DFT results

titanium disilicide (TiSi2) (Fddd, #70), off-center substitutional Cl at the Ti site, with a the shortest axis and c the longest
functional: DFT-r2SCAN
remark: not checked against measurements; a lower pair with a displaced host atom isn't counted; only metastable, as the same atoms are lower as a pair
formation energy relative to that of Cl's most stable site (extreme Ti-rich limit, where a native defect costs no energy): 5.18 eV
formation energy relative to that of Cl's most stable site (chemical potentials midway between their two extremes): 2.43 eV